Simulation summary

germanium diarsenide [#205] by rSCAN -> density of states within about 0.4 eV of the Fermi energy 0.341 states/eV per atom
Sc₂CoIn₈ [#123] by DFT-LDA -> density of states within about 0.4 eV of the Fermi energy 0.463 states/eV per atom
HfMoSn2S8 [C2/m], +0.8% biaxial strain in the (001) plane by r²SCAN-L -> density of states within about 0.4 eV of the Fermi energy 0.459 states/eV per atom
Sn₅Se₆ [#166], under biaxial strain of +2% in the (0001) plane by v2-sregTM -> density of states within about 0.4 eV of the Fermi energy 0.444 states/eV per atom
Zr₄S₅Se₂Te [#156], pressurized to 6 GPa by DFT-LDA (remark: doubtful: the average over energy may be far from the value at the Fermi level itself, and can even change the other way) -> density of states within about 0.4 eV of the Fermi energy 0.462 states/eV per atom
W₄Te₇S [#6], under biaxial strain of -1.5% in the (001) plane by HSEsol -> density of states within about 0.4 eV of the Fermi energy 0.133 states/eV per atom
Ti₄CoNiAl₅ [#6] by r2SCAN meta-GGA -> density of states within about 0.4 eV of the Fermi energy 0.553 states/eV per atom
Hf2TaTiCr8 [P-4m2] by DFT (PBEsol) -> density of states within about 0.4 eV of the Fermi energy 0.654 states/eV per atom, G_H 83.60 GPa, Hill Young's modulus E_H 222.7 GPa, C11 335.1 GPa, C12 156.7 GPa, C13 171.0 GPa